PBEsol ΔSCF on r2SCAN geometries run on ordered Hf0.5Zr0.5O2 in Pc, no. 7, magnesium-tantalum pair (MgHf–TaHf), polar orthorhombic phase, Hf and Zr in alternate (001) planes, charge -1, atom: Ta with 7 O at 1.87 to 2.25 Å, part of the defect (remark: such values missed their lab check, which had only other elements; the frozen core may make Ta's shifts 10 to 20% too large) finished: ΔEB(Ta 4f) relative to Ta_Hf (q = +1) = -0.39 eV